## YPtMn (space group Pmma)
PBEsol+SOC results
remark: not the ground state
density of electronic states g(E) within roughly 0.2 eV on either side of the Fermi level: 0.783 states/eV per atom
largest local magnetic moment (spin contribution): 1.548 μ_B
maximum absolute site-resolved orbital moment m_orb: 0.028 μ_B